First-principles data

compound & space group & case & theory & remark & result & measured \\
\hline
delta-gallium selenide & P6$_3$mc, No. 186 & Si substitutional on Ga (site 1 of 4), Si doping level: 12.5% & DFT-LDA & doubtful & total magnetic moment per cell 0.001 μB; maximum atom-resolved spin moment 0.000 μB & - \\
corundum-type titanium(III) oxide & R$\bar{3}$c, No. 167 & - & DFT (PBEsol) & - & theoretical density 4.687 g/cm3; average nearest-neighbor distance ⟨d$_{NN}$⟩ 1.999 Å; length of lattice vector a 5.042 Å; length of lattice vector c 13.88 Å; average distance from Ti to its 6 nearest neighbors 2.027 Å & density 4.6 g/cm³ (trigonal), a = 5.139, c = 13.659 Å (D5_1) \\
Au$_3$Y$_3$Se$_4$S$_2$ & R3, No. 146 & - & PET-OMat-S (machine-learned potential) & - & bulk modulus K 38 GPa & - \\
TiSnSe$_4$ & P2/m, No. 10 & nanosheet, 1L nanosheet & PBE+D3(BJ) & - & formation energy from the elements -0.58 eV per atom & - \\
ilmenite-type zinc metatitanate & R$\bar{3}$, No. 148 & - & MACE-MPA-0 (machine-learned potential) & - & volume 10.7 A^3/atom & - \\
GaSb (gallium antimonide) & - & (10$\bar{1}$0)-oriented slab, thickness ~11 Å, As replacing the outermost Sb atoms & HSE06@PBE & - & electron affinity (EA) 3.92 eV & - \\
Y$_3$Ti$_5$CdSi$_6$ & P31m, No. 157 & - & PET-OMat-S (machine-learned potential) & - & VRH shear modulus G 32.23 GPa; Young's modulus (Voigt–Reuss–Hill average) 85.51 GPa; maximum zone-centre phonon frequency ω$_{max}$ of the modelled cell 348.1 cm⁻¹; excess enthalpy over a mechanical mixture of P$\bar{3}$m1 YTi$_2$Si$_2$ and P$\bar{3}$m1 YCd$_2$Si$_2$ -14.14 meV per atom & - \\
In$_2$S$_3$ (indium sulfide) & R$\bar{3}$m, No. 166 & nanosheet, 3-layer stack & r2SCAN+D3(BJ) & - & average nearest-neighbor distance ⟨d$_{NN}$⟩ 2.572 Å; thickness d from the bottommost to the topmost atom 23.96 Å; mean interlayer spacing ⟨d⟩ 8.975 Å & - \\
(010) Pd$_5$PtGe$_3$ surface & Amm2, No. 38 & thickness t = 5.8 Å & PET-OMAD-S (machine-learned potential) & - & specific surface energy 1.48 J m-2 & - \\
ordered Sn$_{0.1}$Si$_{0.4}$Ge$_{0.5}$ & Cm, No. 8 & neutral Si-on-Ge antisite (site 4 of 5), 30-site supercell, all Δμ = 0 relative to the elemental phases & PET-MAD-S 1.6 (machine-learned potential) & - & defect formation enthalpy ΔH$_f$ 0.04 eV & - \\
YScTa$_2$O$_8$ & P1, No. 1 & - & HSE06 hybrid DFT & doubtful: it includes the strain energy of another functional's geometry & excess enthalpy over a mechanical mixture of P21 YTaO$_4$ and P21 ScTaO$_4$ 7.691 meV per atom & - \\
ScAlP2 & P3m1 & - & DFT (PBEsol) & - & mean high-frequency relative permittivity 9.089; directionally averaged long-wavelength refractive index 3.015 & - \\
ordered Si$_{1.5}$Ge$_{0.5}$N$_2$O & P1, No. 1 & - & DFT (PBEsol) & - & volume 12.4 A^3/atom & - \\
wurtzite AlN & P63mc & - & DFT (PBEsol) & - & bulk modulus K 201 GPa & bulk modulus 202 GPa (wurtzite) \\
(001) rutile tin dioxide surface & - & thickness t = 6.5 Å & DFT (PBE) & - & electron affinity (EA) 6.18 eV & SnO2 (P42/mnm): electron affinity 4.9 eV \\
SiO$_2$ (silica) & I4/mcm, No. 140 & Sb substitutional on Si, 1 of 8 replaced & r2SCAN+D3(BJ) & - & total magnetic moment per cell 1 μB; maximum atom-resolved spin moment 0.283 μB & - \\